DFT results

At the GGA-PBEsol level, a neutral Cl monovacancy (5-fold site) in CsKCl<sub>2</sub>F<sub>2</sub> (I4mm, No. 107) (30-atom supercell) shows a net spin moment of the cell of 1 μB and a largest spin moment on one atom of 0.495 μB.